First-principles data

Q: What does DFT (PBEsol) give for three-coordinate F in the HfO2 layer of a HfO2 (3 nm)/SiO2 (1.4 nm) gate stack with an interface dipole of −0.2 V?
A: The equivalent oxide thickness is 2.08 nm.